Calculated properties

MnRhSnTi [F4̄3m, No. 216] by SCAN → cell volume per atom 14.5 A^3/atom